According to r2SCAN, SrRh2B2 (space group I4/mmm) has a B-site Vzz of 1.07 ×10²¹ V/m², an EFG asymmetry (B) of 0.00, an unsigned quadrupole coupling constant (QCC) of B of 1.05 MHz and a position of the highest-frequency peak in the boron NQR spectrum of 0.527 MHz.